1. amorphous SiO2 slab bearing 4.1 OH per square nanometer of surface, band of the antisymmetric C-H stretch of CH3 bonded to N (mixed with the symmetric C-H stretch of CH3 bonded to C; the lower in wavenumber of 2 such; one mode per cell) at the reacting site after the step O-H* + (O)2Hf(NEtMe)2* → (O)3Hf(NEtMe)* + HNEtMe (earlier: Hf(NEtMe)4 binds at O-H and loses NEtMe as HNEtMe, then the grafted group loses NEtMe as HNEtMe to another O-H), 1.5 nm² cell: rev-vdW-DF2 (remark: one small patch, and a learned potential made the glass; the product may have lower forms) avg. bond length (stretching bonds) 1.106 Å